Simulation summary

According to r²SCAN, an isolated Co impurity in Ir3Se8 [R-3] (remark: it replaces Ir; with a chemical potential of -1.3 eV for the replaced atom) has a heat of solution from its element of -1.31 eV.